Computed values

compound; space group; case; functional; result
Zr3AlC2 MAX phase; -; Mg on the Zr site (6-fold site), 1/24 substitution; DFT (PBEsol); electronic DOS in a window of about ±0.4 eV centered on the Fermi energy 0.322 states/eV per atom
intermetallic Ru2CuCo2; Cm; -; DFT (r2SCAN); "electronic DOS in a window of about ±0.4 eV centered on the Fermi energy 1.047 states/eV per atom; DOS spin polarization near EF -10.97 %; max. atomic spin moment ms 1.861 μB"